DFT results

crystal  space group  theory  remark  mixing enthalpy with respect to Fm-3m CaO and Fm-3m ZnO [meV/atom]
CaZnO2  P4/mmm  PBEsol  doubtful: the cell and its end members may not have kept one structure  96.62